First-principles data

ScSeF (P6_3/mmc, #194); PET-MAD-S 1.6 (machine-learned potential); bulk modulus K: 105 GPa
BaMgPt2Zn intermetallic (I-4m2, #119); PET-MAD-S 1.6 (machine-learned potential); E_form: -0.8 eV/atom
β1-Cu3Al (Fm-3m); DFT-r2SCAN; average volume per atom: 12 Å3/atom
scandium zirconium niobium germanide (Sc2ZrNbGe2) (P-4m2, #115); MACE-MPA-0 (machine-learned potential); bulk modulus K: 100 GPa
GaCu3 intermetallic (Pm-3m, #221); mBEEF; DOS near E_F (about ±0.2 eV): 0.278 states/eV per atom; average band velocity magnitude at E_F: 11.38 10⁵ m/s
zirconium nickel silicide (ZrNi2Si2) (I4/mmm, #139); PET-OMat-S (machine-learned potential) (remark: without LO-TO splitting); highest phonon wavenumber at q = 0 (without LO–TO splitting): 483 cm-1
Ba4SbCl5 (Immm, #71); PET-OMat-S (machine-learned potential); average volume per atom: 39 Å3/atom
InGa4As4Sb (R3m); DFT-PBEsol; average volume per atom: 25 Å3/atom